Calculated properties

Within DFT-HSE06, K2Si2O5 (dipotassium disilicate) [I4/mcm] is found to have a calculated band gap of 4.89 eV.